Within transition-state theory on RPBE with PBEsol's prefactor, a single Ag adatom at a B step (with a triangular microfacet) of Pd(111) (remark: the same calculation in r2SCAN+rVV10 missed its lab check on barriers; the slab's magnetism may be an artefact) is found to have a rate per path of descending the step by a hop (25 °C) of 330000 s⁻¹, a rate per path of descending the step by a hop (100 °C) of 7.3e+06 s⁻¹, a rate per path of descending the step by a hop (250 °C) of 2.4e+08 s⁻¹ and a rate per path of descending the step by a hop (400 °C) of 1.7e+09 s⁻¹.
An In atom (bonded to 6 O; 3.20 Å from the defect) at an O vacancy with one H 2.9 Å away (charge -1; as H on metal; the missing O was bonded to 4 Zn; the metals nearest to the vacant site are Zn at 1.5 Å, Zn at 1.6 Å, Zn at 1.8 Å, Zn at 2.3 Å and Zn at 3.2 Å) in amorphous indium zinc oxide with an atomic In:Zn ratio of 1:2 was studied in r2SCAN meta-GGA (remark: not checked against measurements; a learned potential made the glass; it may ionize in a larger cell; metals trap two of the electrons, and in HSE06 such forms are almost never as stable as charge +1; without the cell's charged background, about 0.2 eV higher per unit of positive charge; with the core hole its sign may differ), where its initial-state In 1s binding-energy shift (relative to its element's mean in the defect-free film) equals -0.05 eV and its initial-state In 1s binding-energy shift (relative to the same atom without the defect) equals -0.02 eV.
An Au_In center in bixbyite diindium trioxide (on the In site with 6 O neighbours at a mean 2.18 Å, net spin 0 μB at charge +2 and 1 μB at charge +1) was studied in r2SCAN + one-dimensional multiphonon theory with HSE06 coupling (remark: one charge is never the lowest (negative U); from an extrapolated curve; other routes probably dominate; such values missed their lab check badly, and real capture can be far faster), where its direct multiphonon capture cross-section at 300 K (electron capture at charge +2) equals 4.6e-15 cm².
silver in place of an nickel atom in amorphous Ni50Ta50 (mean over sites) was studied in PBEsol on r2SCAN geometries (remark: the same calculation in r2SCAN missed its lab check; a learned potential made the glass; only 2 sites gave a value; sites were chosen for an easy hop of the host's atom), where its activation energy of the vacancy hop relative to Ni's own (barrier difference less binding) equals -0.27 eV.
Within r2SCAN meta-GGA, an O atom (bonded to 1 In and 2 Zn at 1.91 to 2.12 Å) in amorphous In-Ga-Zn-O (In:Ga:Zn = 4:1:1) (defect-free, quenched sample 6) (remark: such values missed their lab check; a learned potential made the glass) is found to have a quadrupole coupling C_Q of ¹⁷O of 5.21 MHz and a field-gradient asymmetry η of 0.16.
A nearest-neighbor B_Al–V_N pair in wurtzite aluminium nitride (net spin 1 μB at charge -2 and 0 μB at charge -3, in a metastable form at charge -2) was studied in HSE06 hybrid DFT (remark: it has rearranged away from the named sites; one charge is never the lowest (negative U); the same atoms are lower as another defect; such energies were too low in their lab check), where its vertical photoionization energy (electron release from charge -3) equals 1.55 eV and its vertical emission energy if radiative (hole capture at charge -3) equals 4.05 eV.
Within RPBE at r2SCAN's lattice, a nearest-neighbor Ca_Ga–S_N pair in wurtzite gallium mononitride (charge 0, C3v symmetry, local vibrational mode: the 2nd highest of 2, mainly a stretch of Ga-S, degenerate, in a phonon gap) (remark: its lab check passed, but had no case like this) is found to have a harmonic wavenumber of 407 cm-1.
aqueous H2O2/NH3 oxidation of the edge SiH(OH)-Si bond on an H-terminated Si10 cage representing Si(100) (3 further explicit waters, etchant at 1 mol/L, its parts already together, multistep oxidation) was studied in PBE0-D3(BJ)/SMD//B3LYP-D4 (remark: this method missed its lab check), where its Gibbs energy of the reactant complex relative to the separated reactants (25 °C) equals 5.9 kJ/mol, its Gibbs energy of the first transition state relative to the separated reactants (Si-O forms, 25 °C) equals 47.7 kJ/mol, its Gibbs energy of the intermediate relative to the separated reactants (adduct, 25 °C) equals 37.8 kJ/mol, its Gibbs energy of the second transition state relative to the separated reactants (Si-O forms, Si-Si breaks, O-O breaks and H transfer, 25 °C) equals 35.6 kJ/mol and its Gibbs energy of the product complex relative to the separated reactants (25 °C) equals -466.4 kJ/mol.
heavily doped ZnSe (F-43m) with 1.56% substitution of Se by Cl ([Cl] = 3.4×10²⁰ cm⁻³) (periodic array of neutral dopants, at the undoped r2SCAN lattice, no spin-orbit coupling) was studied in LAK on r2SCAN geometries (remark: the same calculation in HSE06 missed its lab check), where its Fermi level above the valence band edge equals 3.055 eV, its rise of the absorption edge equals 0.807 eV, its optical effective mass of the electrons equals 0.323 m_e and its unscreened plasma energy equals 1.21 eV.
Within rev-vdW-DF2, CH2CH(CH2)N adsorbate on NiAl(100), Al-terminated is found to have a net Bader charge on the adsorbate of -2.76 e, a work function change on adsorption (one adsorbate per 1.0 nm²) of 0.01 eV and a highest harmonic wavenumber of the adsorbate of 2968 cm-1.
Within r2SCAN on HSE06 geometries, In on Ge's site next to a vacancy of Ge in diamond-cubic Ge (space group Fd-3m) (at the measured lattice, charge -2, spin 1/2, about C2h symmetry, nucleus: Ge with 3 Ge at 2.45 to 2.50 Å and 1 In at 2.86 Å, with the most spin, mean of 4 alike) (remark: probably depends on the cell's size; sensitive to the k-mesh; the isotropic part lacks core polarization) is found to have an isotropic ⁷³Ge hyperfine coupling a of -50.0 MHz and an axial ⁷³Ge hyperfine coupling b (A∥ = a + 2b) of -4.77 MHz.
An Au_Hf center in ordered Hf0.5Zr0.5O2 (space group Pc, #7) (net spin 0 μB at charge +1 and 1 μB at charge 0) was studied in HSE06 hybrid DFT (remark: such values missed their lab check), where its relaxation energy (charge +1, from the geometry of charge 0) equals 1.38 eV, its Huang Rhys factor (charge +1, from the geometry of charge 0) equals 36, its effective phonon energy (charge +1, along the +1/0 configuration coordinate) equals 33 meV, its relaxation energy (charge 0, from the geometry of charge +1) equals 1.68 eV, its Huang Rhys factor (charge 0, from the geometry of charge +1) equals 60 and its effective phonon energy (charge 0, along the +1/0 configuration coordinate) equals 25 meV.
a free-standing (101) film of 6 cation layers cut from tetragonal (P42/nmc) HfO2 (indexed on a 3.6 × 3.6 × 5.2 Å cell, with 2 H2O taken up on each face, doped with 1 Si for Hf per 45 Å² cell, dopants in the outermost cation layer at the face with the lower vacuum level before doping) was studied in r2SCAN on r2SCAN+rVV10 geometries (remark: not checked against measurements; includes the doped film's leaving its phase), where its solution energy (taking up α-cristobalite and giving off monoclinic HfO2) equals 0.096 eV per Si.
An In atom (bonded to 5 O; 2.91 Å from the defect) at interstitial H (charge +1; as a hydroxyl; nearest metals Ga at 2.5 Å, In at 2.5 Å, Ga at 2.8 Å, Zn at 2.9 Å and In at 2.9 Å) in amorphous In-Ga-Zn oxide (In:Ga:Zn = 2:1:3) was studied in r2SCAN meta-GGA (remark: not checked against measurements; a learned potential made the glass; without the cell's charged background, about 0.2 eV higher per unit of positive charge; with the core hole its sign may differ), where its initial-state In 1s binding-energy shift (relative to its element's mean in the defect-free film) equals 0.21 eV and its initial-state In 1s binding-energy shift (relative to the same atom without the defect) equals 0.30 eV.
Within r2SCAN meta-GGA, In transport along the Σ11 (113)/[1-10] symmetric tilt grain boundary in face-centred cubic Cu (remark: this method missed its lab check) is found to have a segregation energy from its most stable site in bulk Cu (negative if bound) of -0.38 eV.
a germanium vacancy near the interface of HfO2/SiO2 on Si0.75Ge0.25(001) coherently strained to Si (7.3 Å into the Si0.75Ge0.25 from interface 4, the lower (001) face of Si0.75Ge0.25 against SiO2, at a site bonded to 1 Ge + 3 Si, Fermi level at the VBM of Si0.75Ge0.25, against Ge) was studied in HSE06 hybrid DFT (remark: one site in one model; a nearby site is lower; a lower state of another sort isn't counted; not checked against measurements), where its formation energy (charge +2) equals 3.79 eV.
Within r2SCAN meta-GGA, wurtzite AlN with Ca on 25% of the cation sites and Sn on 25% of the cation sites (stress-free, one quasi-random Al24Ca12Sn12N48 cell, uniform polarization reversal through the layered hexagonal structure) (remark: the same calculation in r2SCAN+rVV10 missed its lab check; real films switch at far lower fields) is found to have an intrinsic coercive field from the path's steepest slope (forward) of 25.5 MV/cm and an intrinsic coercive field from the path's steepest slope (backward) of 22.4 MV/cm.
Within r2SCAN on r2SCAN+rVV10 geometries, an F atom (bonded to Si) of intact adsorbed SiF4 on hydroxylated monoclinic ZrO2(-111), with 4.5 bridging OH per nm² (coverage 0.75 per nm²) (remark: a bond of the surface opens) is found to have a Bader charge of F (ground state) of -0.84 e, a Bader charge of F (with the core hole, counting its charge) of 0.00 e and an adsorbate's gain of Bader electrons with the core hole (which overstates the charge transfer) of 0.16.
Within RPBE, Al-substituting Zn at the [001] symmetric tilt Σ5 (310) grain boundary in CsCl-type RhAl (one solute atom per 0.84 nm²) (remark: not checked against measurements) is found to have a Rice-Wang change in the work of separation per solute atom (negative if embrittling) (solute at its most stable site on either fracture surface) of -0.21 eV.
HF adsorbed on Si-terminated C54-TiSi2(111) precovered with 15.4 F per nm² (1.36 nm² cell) was studied in r2SCAN+rVV10//rev-vdW-DF2 (remark: the same calculation in rev-vdW-DF2 missed its lab check on clean surfaces; the surface itself rearranges; the layer rearranges into a lower form than its reference; the layer has a lower arrangement that the search missed; may include a further rebuilding of the surface), where its adsorption energy (negative if bound) equals -0.39 eV and its change in adsorption energy from the clean surface (positive if weaker) equals -0.17 eV.
the reaction Ru(CH2CHCHCH2)(PhEt)* → Ru(cyclo[C(CHCH3)CHCHCHCHCH])(CH2CHCHCH2)* + H* on Ru(0001) precovered with 1.3 PhEt per nm² (1.59 nm² cell, PhEt: ethylbenzene) was studied in harmonic transition-state theory on optB88-vdW//rev-vdW-DF2 (remark: the same calculation in rev-vdW-DF2 missed its lab check on clean surfaces' barriers; an adsorbate's ring lies on the surface, and has nearly left its metal; may be too fast, as any rise to the separated fragments isn't counted), where its log10 of the forward rate constant in s⁻¹ (200 °C) equals 8.6, its log10 of the forward rate constant in s⁻¹ (300 °C) equals 9.3 and its log10 of the forward rate constant in s⁻¹ (400 °C) equals 9.8.
a single S adatom on Nb(110) was studied in GGA-PBEsol (remark: not checked against measurements), where its adsorption energy from the free atom (negative if bound) equals -6.867 eV.
Within PBEsol on HSE06 geometries, Zr on Al's site next to interstitial H in α-Al2O3 (space group R-3c) (charge -2, spin 1, about C3 symmetry, nucleus: Al with 6 O at 1.81 to 1.99 Å, 3.64 Å from the atom with the most spin, mean of 3 alike) (remark: not a gapped ground state in this method) is found to have a quadrupole coupling eQVzz/h of ²⁷Al of -4.54 MHz and a net spin on the atom (in its Voronoi cell) of 0.004 electrons.
An In atom (with a share of the trapped electrons; neighbours O at 2.11, 2.14, 2.19 and 2.27 Å; nearest metal In at 2.87 Å; 4.05 Å from the defect) at interstitial H (charge -1; as a hydroxyl; nearest metals Zn at 2.5 Å, Zn at 2.6 Å, In at 2.7 Å, In at 2.7 Å and In at 2.8 Å) in amorphous indium zinc oxide with an atomic In:Zn ratio of 5:1 was studied in r2SCAN ΔSCF (remark: not checked against measurements; a learned potential made the glass; it may ionize in a larger cell; metals trap two of the electrons, and in HSE06 such forms are almost never as stable as charge +1; without the cell's charged background, about 0.2 eV higher per unit of positive charge), where its core-level In 3d binding-energy shift (relative to its element's mean in the defect-free film) equals -0.47 eV.